Q: What does PBEsol ΔSCF on r2SCAN+rVV10 geometries give for an N atom (in C10H23MoN3; bonded to 2 C and Mo) of the adsorbed product of the step O-Mo(NtBu)2(NMe2)* + O → O-Mo(NtBu)2(NMeCH2)* + OH (earlier: Mo(NtBu)2(NMe2)2 binds at O-H and loses NMe2 as HNMe2) on α-cristobalite SiO2(101) with 4.9 single silanols per nm² (coverage 0.61 per nm²) (remark: not checked against measurements; the product may have lower forms)?
A: The core-level N 1s binding-energy shift (relative to N bonded to 2 C and Mo in gaseous Mo(NtBu)2(NMe2)2) is 1.96 eV.

Task: estimate the HSE06 ΔSCF on r2SCAN geometries result for Al on Si's site next to a vacancy of N in β-Si3N4 (space group P63/m) (charge +2, on the N site with 3 Si at 1.73 Å, atom: N with 2 Si at 1.72 Å and 1 Al at 1.76 Å, 1.8 Å from the defect) (remark: such values missed their lab check).
Answer: core-level N 1s binding-energy shift (relative to the same site in the perfect crystal) 0.51 eV and core-level N 1s binding-energy shift (relative to the mean over N's sites in the perfect crystal) 0.61 eV

Q: What does PBEsol ΔSCF on r2SCAN+rVV10 geometries give for an N atom (bonded to 2 C and Si, and to Si of the surface; one of 2 alike) of intact adsorbed SiH(NMe2)3 on bare Si(100), with buckled dimers (p(2×2)) (coverage 0.85 per nm²) (remark: not checked against measurements; at best metastable, as a reacted form is lower)?
A: The core-level N 1s binding-energy shift (relative to N bonded to 2 C and Si in gaseous SiH(NMe2)3) is 1.98 eV.

Q: What does PBEsol ΔSCF on r2SCAN+rVV10 geometries give for an N atom (bonded to 2 C and Zr, and to Si of the surface; one of 3 alike) of intact adsorbed ZrCp(NMe2)3 on clean Si-Co-Si trilayer-terminated CoSi₂(111) (at a coverage of 0.91/nm²) (remark: not checked against measurements)?
A: The core-level N 1s binding-energy shift (relative to N bonded to 2 C and Zr in gaseous ZrCp(NMe2)3, after adding the adsorbate-free surface's work function) is 1.29 eV.

Q: What does r2SCAN ΔSCF on r2SCAN+rVV10 geometries give for an N atom (in C9H17N2Zr; bonded to 2 C and Zr, and to Mo of the surface) of reacted ZrCp(NMe2)3 (split into C9H17N2Zr (on Mo and O) and C2H6N (on Mo)) on Mo(110)-(2×1)-O (θ = 1/2, 3-fold hollow sites) (at a coverage of 0.89/nm²) (remark: not checked against measurements; other products may be lower)?
A: The core-level N 1s binding-energy shift (relative to N bonded to 2 C and Zr in gaseous ZrCp(NMe2)3, after adding the adsorbate-free surface's work function) is 0.73 eV, the initial-state part of the N 1s shift (relative to N bonded to 2 C and Zr in gaseous ZrCp(NMe2)3, after adding the adsorbate-free surface's work function) is 2.81 eV and the final-state (screening) part of the N 1s shift (relative to N bonded to 2 C and Zr in gaseous ZrCp(NMe2)3, after adding the adsorbate-free surface's work function) is -2.08 eV.

Task: estimate the r2SCAN ΔSCF on r2SCAN+rVV10 geometries result for an N atom (in C6H18N3Si; bonded to 2 C and Si, and to Rh of the surface; one of 2 alike) of reacted SiH(NMe2)3 (split into C6H18N3Si (on Rh) and H (on Rh)) on bare Rh(111) (coverage 1.01 per nm²) (remark: not checked against measurements; other products may be lower).
Answer: core-level N 1s binding-energy shift (relative to N bonded to 2 C and Si in gaseous SiH(NMe2)3, after adding the adsorbate-free surface's work function) 0.36 eV, initial-state part of the N 1s shift (relative to N bonded to 2 C and Si in gaseous SiH(NMe2)3, after adding the adsorbate-free surface's work function) 3.12 eV and final-state (screening) part of the N 1s shift (relative to N bonded to 2 C and Si in gaseous SiH(NMe2)3, after adding the adsorbate-free surface's work function) -2.76 eV

Task: estimate the r2SCAN ΔSCF on r2SCAN+rVV10 geometries result for an N atom (in C10H31N5Ta; bonded to 2 C and Ta; one of 4 alike) of reacted Ta(NMe2)5 (turned into C10H31N5Ta (with H from the slab, on Hf and O)) on hydroxylated monoclinic HfO₂(-111) surface (2.3 terminal OH/nm², 2.3 bridging OH/nm²) (at a coverage of 0.76/nm²) (remark: not checked against measurements; other products may be lower).
Answer: core-level N 1s binding-energy shift (relative to N bonded to 2 C and Ta in gaseous Ta(NMe2)5, the mean over its unlike such atoms) -0.55 eV, initial-state part of the N 1s shift (relative to N bonded to 2 C and Ta in gaseous Ta(NMe2)5, the mean over its unlike such atoms) 0.43 eV and final-state (screening) part of the N 1s shift (relative to N bonded to 2 C and Ta in gaseous Ta(NMe2)5, the mean over its unlike such atoms) -0.98 eV

Task: estimate the RPBE ΔSCF on r2SCAN+rVV10 geometries result for an N atom (bonded to N and O, and to Ru of the surface) of intact adsorbed N2O on clean Ru(0001) (at a coverage of 0.99/nm²) (remark: not checked against measurements; at best metastable, as a reacted form is lower).
Answer: core-level N 1s binding-energy shift (relative to N bonded to N and O in gaseous N2O, after adding the adsorbate-free surface's work function) -8.21 eV

Task: estimate the r2SCAN ΔSCF on r2SCAN+rVV10 geometries result for an N atom (in C2H6N; bonded to 2 C, and to 2 W of the surface) of the adsorbed product of the step Ti(NMe2)4 → Ti(NMe2)3* + NMe2* on bare W(110) (coverage 0.88 per nm²) (remark: not checked against measurements; the product may have lower forms).
Answer: core-level N 1s binding-energy shift (relative to N bonded to 2 C and Ti in gaseous Ti(NMe2)4, after adding the adsorbate-free surface's work function) 0.69 eV, initial-state part of the N 1s shift (relative to N bonded to 2 C and Ti in gaseous Ti(NMe2)4, after adding the adsorbate-free surface's work function) 2.83 eV and final-state (screening) part of the N 1s shift (relative to N bonded to 2 C and Ti in gaseous Ti(NMe2)4, after adding the adsorbate-free surface's work function) -2.14 eV

Task: estimate the r2SCAN ΔSCF on r2SCAN+rVV10 geometries result for an N atom (bonded to 2 H and C, and to Al of the surface) of intact adsorbed aniline on clean NiAl(110) slab (at a coverage of 1.08/nm²) (remark: not checked against measurements).
Answer: core-level N 1s binding-energy shift (relative to N bonded to 2 H and C in gaseous aniline, after adding the adsorbate-free surface's work function) 0.09 eV, initial-state part of the N 1s shift (relative to N bonded to 2 H and C in gaseous aniline, after adding the adsorbate-free surface's work function) 2.48 eV and final-state (screening) part of the N 1s shift (relative to N bonded to 2 H and C in gaseous aniline, after adding the adsorbate-free surface's work function) -2.39 eV

Q: What does r2SCAN ΔSCF on r2SCAN+rVV10 geometries give for an N atom (in C6H18N3Si; bonded to 2 C and Si, and to Si of the surface) of reacted SiH(NMe2)3 (split into C6H18N3Si (on Si) and H (on Ni)) on clean (010)-oriented NiSi surface (Pnma convention, b shorter than a and c) (at a coverage of 0.89/nm²) (remark: not checked against measurements; the thin slab distorts; the surface is metastable, as it has a lower form; other products may be lower)?
A: The core-level N 1s binding-energy shift (relative to N bonded to 2 C and Si in gaseous SiH(NMe2)3, after adding the adsorbate-free surface's work function) is 1.16 eV, the initial-state part of the N 1s shift (relative to N bonded to 2 C and Si in gaseous SiH(NMe2)3, after adding the adsorbate-free surface's work function) is 3.69 eV and the final-state (screening) part of the N 1s shift (relative to N bonded to 2 C and Si in gaseous SiH(NMe2)3, after adding the adsorbate-free surface's work function) is -2.53 eV.

Q: What does PBEsol ΔSCF on r2SCAN+rVV10 geometries give for an N atom (in C4H13N2Si; bonded to 2 C and Si; accepting an H bond from O; one of 2 alike) of the adsorbed product of the step O-H* + SiH(NMe2)3 → O-SiH(NMe2)2* + HNMe2 on hydroxyl-covered (0001) face of alpha-Al₂O₃ bearing 15.3 bridged OH groups per square nanometre (at a coverage of 0.73/nm²) (remark: not checked against measurements; the product may have lower forms)?
A: The core-level N 1s binding-energy shift (relative to N bonded to 2 C and Si in gaseous SiH(NMe2)3) is -0.69 eV.

Q: What does PBEsol ΔSCF on r2SCAN geometries give for the complex formed by a native gallium interstitial and an arsenic substitutional on nitrogen in wurtzite gallium(III) nitride (charge +1, atom: N with 4 Ga at 1.97 Å, 2.8 Å from the defect) (remark: such values missed their lab check)?
A: The core-level N 1s binding-energy shift (relative to the perfect crystal) is 0.44 eV.

Q: What does PBEsol ΔSCF on r2SCAN+rVV10 geometries give for an N atom (in C2H6N; bonded to 2 C, and to Al of the surface) of the adsorbed product of the step SiMe3(NMe2) → SiMe3* + NMe2* on clean AlN(10-10) slab (at a coverage of 1.08/nm²) (remark: not checked against measurements; the product may have lower forms)?
A: The core-level N 1s binding-energy shift (relative to N bonded to 2 C and Si in gaseous SiMe3(NMe2)) is -1.52 eV.

Q: What does LAK ΔSCF on r2SCAN geometries give for an N atom (bonded to 1 H at 1.04 Å and 3 Ti at 2.15 to 2.29 Å; bonded to the added H; 2.1 Å into the electrode from the electrode's outer plane) at interstitial H (2.7 Å into the electrode from the electrode's outer plane) in a stack of MIM structure with a monoclinic HfO₂(010) dielectric, TiN(001) electrodes and 3.7 × 10¹⁴ cm⁻² of excess O (remark: atoms' shifts narrowly missed their lab check; one small model of the interface)?
A: The core-level N 1s binding-energy shift (relative to the same atom without the defect) is 0.79 eV.

Q: What does r2SCAN ΔSCF on HSE06 geometries give for an N atom (bonded to 4 Si at 1.79 to 2.03 Å; 4.6 Å from the defect's centre; 3.0 Å into the amorphous Si3N4 from the interface) at an O vacancy (charge +2; 0.4 Å into the amorphous Si3N4 from the interface) in a stack of SiO2 on Si3N4 (remark: atoms' shifts narrowly missed their lab check; one small model of the interface)?
A: The core-level N 1s binding-energy shift (relative to the mean line inside the amorphous Si3N4 without the defect) is 2.17 eV.